Computed values

Formula  Symmetry  Case  Theory  Result
Co3ZnN  Pm-3m  spins ferromagnetic  DFT (PBE)  calculated band gap 0.00 eV
tetragonal PdCo2GeSi2  P4mm  at 4 GPa  MACE-MPA-0 (machine-learned potential)  volume 12.5 Å³ per atom